Calculated properties

clean Si-Co-Si trilayer-terminated CoSi₂(111), surface Co atom (bonded to H and 7 Si; 0.5 Å below the adsorbate-free surface's top heavy atom) beside reacted SiH3(NEt2) (split into C4H12NSi (on Co and Si) and H (on Co and Si)), surface coverage 0.91 nm⁻²; r²SCAN ΔSCF on r²SCAN+rVV10 geometries (remark: its lab check passed, but had no case like this; other products may be lower); Co 2p3/2 BE shift from the substrate signal -0.08 eV; Co 2p3/2 core-level shift excluding final-state screening, relative to the same line of the substrate 0.06 eV; core-hole screening contribution to the Co 2p3/2 BE shift relative to the substrate signal -0.14 eV
Co(0001) (clean surface), surface Co atom (bonded to 9 Co, and to Cl of the adsorbate; 0.1 Å above the adsorbate-free surface's top heavy atom; one of 6 alike) beside reacted Cl2 (split into 2 × Cl (on Co)), surface coverage 1.19 nm⁻²; PBEsol ΔSCF on r²SCAN+rVV10 geometries (remark: other products may be lower; about the mean of a spin-split line); Co 2p3/2 BE shift from the substrate signal -0.21 eV